Simulation summary

We ran GGA-PBEsol on Rb₂AgInCl₆ double perovskite (-1.5% biaxial strain in the (001) plane, other dimensions held) and found that its theoretical direct gap Eg,dir is 0.675 eV.